First-principles data

Zr4MoC5 (space group #166), neutral C monovacancy (site 3 of 3), 30 atoms per supercell / DFT-PBE / electronic DOS in a window of about ±0.4 eV centered on the Fermi energy: 0.240 states/eV per atom